First-principles data

We ran HSE06 on r2SCAN geometries on an O atom (bonded to 1 In, 1 Ga and 1 Zn at 1.78 to 2.07 Å) in a-InGaZnO4 (defect-free, quenched sample 1) (remark: such values missed their lab check; a learned potential made the glass) and found that its NQCC C_Q for ¹⁷O is 5.25 MHz.